Simulation summary

When the (001) surface of Zr2Pd2Au in Cmcm (9.7 Å film) is calculated with PBEsol, the density of states within about 0.2 eV of the Fermi energy is 0.774 states/eV per atom.
We ran PBEsol on the (11-20) surface of YHfPt4Ga2 in P-6m2 (4.3 Å film) (remark: doubtful) and found that its density of states within about 0.2 eV of the Fermi energy is 0.497 states/eV per atom.
We ran MS-PBEl on monoclinic TaSn2S4Se2 in Cm and found that its density of states within about 0.2 eV of the Fermi energy is 0.212 states/eV per atom.
We ran HSE06 on the (100) surface of NbRhNi in Amm2 (5.8 Å film) and found that its density of states within about 0.2 eV of the Fermi energy is 0.349 states/eV per atom.
We ran HSE06 on the (010) surface of ZrCoGe in Pnma (5.8 Å film) and found that its density of states within about 0.2 eV of the Fermi energy is 0.390 states/eV per atom.
We ran r2SCAN on a tetragonal Cd4FeOSe4(100) slab in I-4 (13.6 Å film) (remark: doubtful) and found that its density of states within about 0.2 eV of the Fermi energy is 0.167 states/eV per atom.
When an orthorhombic Ti2VSi2Ge(100) slab in Cmmm (10.6 Å film) is calculated with LDA, the density of states within about 0.2 eV of the Fermi energy is 0.694 states/eV per atom.
We ran HSE06 on an orthorhombic TaRh2(010) slab in Cmmm (17.9 Å film) and found that its density of states within about 0.2 eV of the Fermi energy is 0.297 states/eV per atom.
When a monoclinic Ba2Cu4Zn5(001) slab in C2/m (6.2 Å film) is calculated with PBEsol (remark: doubtful), the density of states within about 0.2 eV of the Fermi energy is 0.594 states/eV per atom.
We ran PBEsol+SOC on a tetragonal Mn2FeB2(101) slab in P4/mbm (5.1 Å film) and found that its density of states within about 0.2 eV of the Fermi energy is 0.797 states/eV per atom, its largest single-site spin moment (m_max) is 3.127 μ_B and its largest absolute orbital contribution to an atom's magnetic moment is 0.056 μ_B.
We ran r2SCAN on a rhombohedral In5Sn(10-10) slab in R32 (4.9 Å film) (remark: doubtful) and found that its density of states within about 0.2 eV of the Fermi energy is 0.381 states/eV per atom.
When an orthorhombic ScTi3(001) slab in Pmmn (5.2 Å film) is calculated with PBEsol, the density of states within about 0.2 eV of the Fermi energy is 2.133 states/eV per atom.
We ran HISS on a tetragonal MoAl4(100) slab in I4/m (9.8 Å film) and found that its density of states within about 0.2 eV of the Fermi energy is 0.248 states/eV per atom.
When tetragonal Ni3CuAl2 in P4/mmm is calculated with r2SCAN, the density of states within about 0.2 eV of the Fermi energy is 0.494 states/eV per atom.
When tetragonal RuFe2Al3 in P4/mmm is calculated with r2SCAN, the density of states within about 0.2 eV of the Fermi energy is 0.814 states/eV per atom, the spin polarization around the Fermi energy is -55.96 % and the largest single-site spin moment (m_max) is 1.760 μ_B.
We ran PBEsol on the (001) surface of Ti2Nb in I4/mmm (8.7 Å film) and found that its density of states within about 0.2 eV of the Fermi energy is 1.802 states/eV per atom.
We ran HSE06 on a tetragonal TiPd2Zn3(110) slab in P4mm (6.7 Å film) and found that its density of states within about 0.2 eV of the Fermi energy is 0.330 states/eV per atom and its largest single-site spin moment (m_max) is 1.249 μ_B.
When a monoclinic TaNb2W8(001) slab in C2/m (20.6 Å film) is calculated with LDA, the density of states within about 0.2 eV of the Fermi energy is 0.634 states/eV per atom.
We ran PBEsol on a tetragonal TiMoN(110) slab in I41md (4.4 Å film) and found that its density of states within about 0.2 eV of the Fermi energy is 1.017 states/eV per atom.
We ran SOGGA on a tetragonal YTiIr2Al(100) slab in I-4m2 (6.0 Å film) and found that its density of states within about 0.2 eV of the Fermi energy is 0.585 states/eV per atom.
When a tetragonal Ti4RhPd(101) slab in P4/mmm (11.6 Å film) is calculated with PBEsol, the density of states within about 0.2 eV of the Fermi energy is 0.863 states/eV per atom.
We ran AM05 on a slab model of the (100) surface of SrMg2PtGa (about 9 Å thick, with In for the outermost Ga) and found that its density of states within about 0.2 eV of the Fermi energy is 0.535 states/eV per atom.
When tetragonal Pt2Ag3 in I4/mmm is calculated with mBEEF, the density of states within about 0.2 eV of the Fermi energy is 0.444 states/eV per atom.
We ran HSE06 on the (101) surface of Ca5Au4In in P4/mmm (10.5 Å film) and found that its density of states within about 0.2 eV of the Fermi energy is 0.502 states/eV per atom.